{"compound": "amorphous InGaZnO4", "system": "O atom (bonded to 2 In and 2 Zn; 2.07 Å from the defect) at interstitial H (charge -1; as a hydroxyl; nearest metals Ga at 2.4 Å, Ga at 2.6 Å, Zn at 2.9 Å, In at 2.9 Å and Zn at 3.0 Å)", "method": "HSE06 on r2SCAN geometries", "remark": "such values missed their lab check; a learned potential made the glass; it may ionize in a larger cell; metals trap two of the electrons, and in HSE06 such forms are almost never as stable as charge +1; includes a lasting rearrangement of the glass", "quadrupole coupling C_Q of ¹⁷O [MHz]": 2.28}